{"formula": "3C-SiC", "sg": "F-43m", "case": "-0.5% biaxial strain in the (111) plane", "xc": "DFT (r2SCAN)", "energy difference ΔE with respect to the unstrained lattice [meV atom⁻¹]": 1.044, "average in-plane stress (tensile positive) [GPa]": -3.171}
{"formula": "Al2 Ba1 Ga2 O8 Sr1", "sg": "P-3, no. 147", "case": "biaxially strained by +1% in the (0001) plane, cell otherwise fixed", "xc": "r2SCAN+SOC", "energy difference ΔE with respect to the unstrained lattice [meV atom⁻¹]": 2.397, "average in-plane stress (tensile positive) [GPa]": 2.680}
{"formula": "tetragonal SrWO₄", "case": "uniaxial strain ε = +0.8% along [110]", "xc": "DFT (PBEsol)", "energy difference ΔE with respect to the unstrained lattice [meV atom⁻¹]": 0.266, "σ (uniaxial, tension positive) [GPa]": 0.733}
{"formula": "CsH2N", "sg": "Cm", "case": "+2% biaxial strain in the (100) plane", "xc": "DFT (PBEsol)", "energy difference ΔE with respect to the unstrained lattice [meV atom⁻¹]": 0.806, "average in-plane stress (tensile positive) [GPa]": 0.337}